Simulation summary

HSE06 run on monoclinic Hg₈S₆TeSe (space group Pm) (remark: doubtful: it includes the strain energy of another functional's geometry) finished: mixing energy relative to Hg₄S₃Se and Hg₄S₃Te in the Pmn21 structure = 1.836 meV per atom